compound & space group & method & enthalpy of mixing ΔH_mix from the R-3m end members Sb8Te3 and Sb8Se3 [meV/atom] \\
\hline
monoclinic Sb16TeSe5 & P2/m & rev-vdW-DF2 & 6.601 \\